DFT results

According to HISS, a Mg–Mg defect pair (MgSi–MgSi) in 4H-carborundum (P6_3mc, #186) (on the hexagonal site of Si and the quasi-cubic site of Si, net spin 3 μB at charge -1 and 2 μB at charge -2, in a metastable form at charge -2) (remark: the spin is unsure; the pair isn't bound at some charges; such values missed their lab check) has a relaxation energy (charge -1, from the geometry of charge -2) of 0.46 eV, a Huang Rhys factor (charge -1, from the geometry of charge -2) of 6.5, an effective phonon energy (charge -1, along the -1/-2 configuration coordinate) of 65 meV, a relaxation energy (charge -2, from the geometry of charge -1) of 0.52 eV, a Huang Rhys factor (charge -2, from the geometry of charge -1) of 6.9 and an effective phonon energy (charge -2, along the -1/-2 configuration coordinate) of 71 meV.